Calculated properties

Ga₅AlPd₂Ni₈ (I4/mmm, no. 139) | PET-OMat-S (machine-learned potential) | transverse speed of sound in a polycrystal 2.607 km/s | elastic Debye temperature 375.7 K
Ca2MgIn6, (10-10) film, about 11 Å thick (on the ordered crystal's own axes), with Al for the outermost In | optB88-vdW | density of states within about 0.2 eV of the Fermi level 0.393 states/eV per atom
ZnIr₄Ca₂P₃ (P4̄m2, no. 115), neutral vacancy on the P sublattice (VP) (5-fold site), 30-atom cell | DFT-r2SCAN | density of states within about 0.4 eV of the Fermi level 0.321 states/eV per atom
GaSc₃Y₂N₆ (C2/m, no. 12) | N12 | energy of formation -1.3 eV/atom